freestanding (001)-oriented HfO₂ thin film 6 cation layers thick, cut from the ferroelectric orthorhombic Pca2_1 phase, polar c axis, 1 HCl adsorbed on each surface per 26 Å² cell, surfaces labeled by the as-cut polarization by r²SCAN on r²SCAN+rVV10 geometries (remark: not checked against measurements; the film left that phase as it relaxed, and what it became depends on the search) -> slab energy in excess of the bulk crystal and free HCl at 0 K, divided by the total area of both surfaces 0.359 J m-2, E_form from bulk monoclinic P21/c and free molecular HCl at 0 K 159.6 meV per cation
freestanding (111)-oriented ZrO₂ thin film 5 cation layers thick, cut from the ferroelectric orthorhombic Pca2_1 phase, P ∥ c, OH⁻(ads) on the P+ face and H⁺(ads) on the P− face, 2 of each per 46 Å² cell by r²SCAN on r²SCAN+rVV10 geometries (remark: not checked against measurements; includes the effect of the field from its faces' net charge) -> slab energy in excess of the bulk crystal and free H₂O at 0 K, divided by the total area of both surfaces 0.717 J m-2, E_form from bulk monoclinic P21/c and free molecular H₂O at 0 K 254.9 meV per cation, H₂O uptake energy of the bare film, normalised to the number of charge pairs placed on its faces (negative if favourable) -1.802 eV
freestanding Hf₀.₅Zr₀.₅O₂ membrane with (1̄01) faces and 3 cation layers, derived from the monoclinic P21/c polymorph, alternating Hf/Zr atomic layers, clean surfaces by LDA on r²SCAN+rVV10 geometries (remark: not checked against measurements; the film left that phase as it relaxed, and what it became depends on the search) -> slab energy in excess of the bulk crystal divided by the total area of both surfaces 1.447 J m-2, ΔE vs. bulk monoclinic (P21/c) 1055.0 meV per cation, absolute vacuum-level difference between the two surfaces 0.00 eV